The Se<sub>Zn</sub> defect in HgZnSe<sub>2</sub> (Pna2<sub>1</sub>) was studied in r2SCAN+rVV10 with HSE06 band edges, where its 0–0 transition energy for electron capture starting from charge state +1 equals 0.72 eV, its reorganization energy for electron capture by the q = +1 defect equals 0.54 eV, its ⟨ħω⟩ (e⁻ capture, initial q = +1) equals 16 meV and its classical electron capture barrier for charge state +1 equals 0.02 eV.